Calculated properties

We ran harmonic transition-state theory on RPBE//rev-vdW-DF2 on CH<sub>3</sub>OH* → CH<sub>3</sub>O* + H* on EtCp-precovered Ru(0001) (1.9 EtCp/nm²) (in-plane cell area 1.59 nm²) (remark: any barrier to entering the layer is left out) and found that its log10 of the reactive sticking coefficient at 300 °C, neglecting site blocking by the layer is -12.1.

When MoO<sub>2</sub>Br<sub>2</sub>* → MoO<sub>2</sub>Br* + Br* on Mo(110) already carrying 10.7 × 10¹⁴ Si adatoms/cm² (in-plane cell area 1.12 nm²) is calculated with harmonic transition-state theory on r²SCAN+rVV10//rev-vdW-DF2 (remark: the same calculation in rev-vdW-DF2 missed its lab check on clean surfaces' barriers; no saddle, as the path falls straight to the products; may be too fast, as any rise to the separated fragments isn't counted), the log10 of the fraction of gas-phase collisions with the surface that lead to reaction at 300 °C is 0.0.